We ran r2SCAN+rVV10 on a surface Si atom (bonded to 3 O, and to N of the adsorbate; 1.7 Å below the adsorbate-free surface's top heavy atom) beside the adsorbed product of the step OH* + aniline → NHPh* + H2O on a-SiO2 functionalized with OH at 4.1 groups/nm² (surface coverage 0.69 nm⁻²) (remark: one small patch, and a learned potential made the glass; the surface is metastable, as it has a lower form; the product may have lower forms) and found that its shortest bond length Si-O is 1.61 Å, its longest bond length Si-O is 1.65 Å and its bond length Si-N (to the adsorbate) is 1.71 Å.